First-principles data

[optB88-vdW//r²SCAN+rVV10] a-SiO₂ with an OH site density of 4.1 sites/nm², reaction [C6H5O3P]H* + Ru(EtCp)2 → [C6H5O3P]Ru(EtCp)* + EtCpH (Ru(EtCp)2 = bis(ethylcyclopentadienyl)ruthenium) at a full inhibitor layer of phenylphosphonic acid (bound by PhPO3H2 + OH* → PC6H6O3* + H2O; 3.4 per nm²), slab cell with a surface area of 1.45 nm² (remark: not checked against measurements; from a constrained structure, not a true saddle; one patch of a glass that a learned potential made; the slab has a lower form): transition-state energy relative to the separated reactants = 1.30 eV, reaction barrier from the adsorbed state = 2.18 eV